Compound & Symmetry & Case & Method & Remark & Result \\
\hline
wurtzite-structure AlN with an overall cation-site La fraction of 25% and the dopants placed only in every other basal plane & - & stress-free, Al36La12N48 cell & r2SCAN & - & piezoelectrically stiffened longitudinal sound velocity along the c axis 7.84 km/s \\
elementary step AlClI* + * → AlI* + Cl* on Al3Ta(110) with Al termination & - & - & harmonic transition-state theory on r2SCAN+rVV10//rev-vdW-DF2 & the same calculation in rev-vdW-DF2 missed its lab check on barriers & log10 of the forward rate constant in s⁻¹ at 200 °C 5.9; log10 of the forward rate constant in s⁻¹ at 300 °C 7.0; log10 of the forward rate constant in s⁻¹ at 400 °C 7.8 \\
gas-phase reaction Al(CH3CH(CH3)O)(CH3)2 + Si(OH)(NH2)3 → Al(CH3CH(CH3)O)(OSi(NH2)3)(CH3) + CH4 & - & second reactant: a molecular model of a silanol on nitride; surface modeled: silicon nitride & transition-state theory with Eckart tunneling on PW6B95-D3(BJ)//ωB97X-D3(BJ) & not checked against measurements; overstated, as the saddle lies below the reactants & log10(k∞/cm³ molecule⁻¹ s⁻¹) at 100 °C -13.4; log10(k∞/cm³ molecule⁻¹ s⁻¹) at 200 °C -14.2; log10(k∞/cm³ molecule⁻¹ s⁻¹) at 300 °C -14.7; log10(k∞/cm³ molecule⁻¹ s⁻¹) at 400 °C -15.0 \\
reaction MoBr* → Mo* + Br* on Si-terminated tetragonal MoSi2(112) precovered with 7.3 Si per nm² & - & 1.24 nm² cell & harmonic transition-state theory on RPBE//rev-vdW-DF2 & the surface itself rearranges; the layer rearranges into a lower form than its reference; the search may have missed a lower arrangement of the layer; only an estimate, as no saddle converged & log10(k_rev/s⁻¹) at 300 °C, per site at unit coverages 8.9 \\
As DB [one Al, one Ga, one In back-bonded] near the Al2O3/As-terminated In0.5Ga0.5As(001) interface & - & 1.0 Å into the In0.5Ga0.5As from interface 2, the lower As-terminated (001) face of In0.5Ga0.5As against Al2O3, total charge 0, reaction: As-H + H2O → As-OH + H2 & HISS & one path at one site in one model; an end point may not be fully relaxed; more than one step, with one saddle converged; not checked against measurements & activation energy for the reverse reaction, Ea,r 0.03 eV \\
Si0.5Ge0.5(100)-(2×1) with one H per dimer atom & - & etch step (*Ge)(*GeH)(*Si)SiH + H2O(g) → (*Ge)(*Si)SiH(OH) + *GeH2 (H2O breaking the Si-Ge dimer bond), at a site where one Si atom starts bonded to H at 1.49, Si at 2.36, Ge at 2.40, Ge at 2.45 Å, 1.22 nm² cell & r2SCAN+rVV10 & one random arrangement of the alloy & zero-point vibrational energy correction to the barrier from the adsorbed state 0.00 eV; zero-point correction to the apparent activation barrier, measured from the separated reactants 0.05 eV; zero-point energy correction to the pre-reaction adsorption energy 0.05 eV; ΔZPE of reaction (separated reactants → product) 0.00 eV \\
Cu & Fm-3m & Cr on Cu's site & RPBE & the same calculation in PBEsol missed its lab check & diagonal component of the isotropic elastic dipole tensor, P11 = P22 = P33 (positive for lattice expansion) 2.7 eV \\
m-HfO2 & - & carbon-sulfur pair (C(O)–S(O)), charge -2, on the O site with 4 Hf at 2.14 to 2.25 Å and the O site with 3 Hf at 2.04 to 2.14 Å & r2SCAN & such values missed their lab check, which had only other elements; the frozen core may make Hf's shifts 10 to 20% too large & initial-state Hf 4f core-level binding energy shift relative to the pristine crystal for an atom 1.4 Å from the defect center -1.23 eV; initial-state Hf 4f core-level binding energy shift relative to the pristine crystal for an atom 2.8 Å from the defect center -0.25 eV; initial-state Hf 4f core-level binding energy shift relative to the pristine crystal for an atom 3.0 Å from the defect center -1.05 eV; initial-state Hf 4f core-level binding energy shift relative to the pristine crystal for an atom 3.1 Å from the defect center -1.01 eV; initial-state Hf 4f core-level binding energy shift relative to the pristine crystal for an atom 3.2 Å from the defect center -0.40 eV; initial-state Hf 4f core-level binding energy shift relative to the pristine crystal for an atom 3.6 Å from the defect center -1.07 eV \\